crystal	symmetry	system	functional	cell volume per atom [Å³ per atom]
HfSSe	No. 164	-	DFT-LDA	22.0
ordered Sc₀.₄In₀.₂Al₀.₄N	No. 44	ordered Imm2 structure with 68% unlike-atom pairs	PET-OMat-S (machine-learned potential)	10.7
TiSi₂O₆	No. 5	-1.6% equibiaxial strain in (001)	GGA-PBEsol	14.3
Al₆AsP₂Sb₃	No. 8	-0.8% uniaxial strain parallel to [001]	GGA-PBE	25.6
GeSnO₃	No. 221	-	GGA-PBE	13.4
ordered Sn₀.₇₅Si₀.₂₅O₂	No. 65	+3% equibiaxial strain in (100)	MACE-MPA-0 (machine-learned potential)	11.8
In2Al3P4As	R3m	-	r²SCAN	23.0
Ta₂WTiSi₄	No. 25	-	r²SCAN	15.3